Calculated properties

compound, symmetry, case, method, result
Ti2Co3Al3, P4mm, -, MACE-MPA-0 (machine-learned potential), average volume per atom 13.5 Å3/atom
Ag4WO5, I4/m, under biaxial strain of +2% in the (001) plane, PET-OMat-S (machine-learned potential), average volume per atom 15.3 Å3/atom
TaNi4Al5, P4/mmm, -, r2SCAN, density of states within about 0.2 eV of the Fermi energy 0.379 states/eV per atom
Co2Al3Ni3, Pm, -, PET-OMat-S (machine-learned potential), average volume per atom 11.8 Å3/atom
LuCrRh6, P4/mmm, -, MACE-MPA-0 (machine-learned potential), stiffness matrix element C44 99.05 GPa; Poisson's ratio (Hill) 0.302; isotropic aggregate VP 5.255 km s⁻¹; polycrystalline shear wave velocity 2.800 km s⁻¹; Debye temperature from elastic wave velocities 378.7 K
CoIn2Ni9, P4/mmm, -, MACE-MPA-0 (machine-learned potential), average volume per atom 12.3 Å3/atom
Ga5AlSb3As3, P3m1, -, LDA, average volume per atom 25.1 Å3/atom
ScAlO3 perovskite, -, -, HSE06, photon energy at which the absorption coefficient reaches 10 μm⁻¹ 7.068 eV; 589 nm reflectivity 10.24 %; index of refraction n for 589 nm light 1.941; 589 nm extinction coefficient 0.000; index of refraction n for 193 nm light 2.408; 193 nm extinction coefficient 0.000
BaV2SnO6, P4/mmm, -, r2SCAN, heat of formation -2.49 eV/atom
Pt6AgAu, P4/mmm, +3% biaxial strain in the (001) plane, PBEsol, density of states within about 0.2 eV of the Fermi energy 0.938 states/eV per atom; mean in-plane normal stress in the tension-positive convention 5.005 GPa
PtPdIn4, P4/mmm, -, r2SCAN, heat of formation -0.54 eV/atom
CAsF5N2OSe2, P21/c, -, vdW-DF, heat of formation -0.90 eV/atom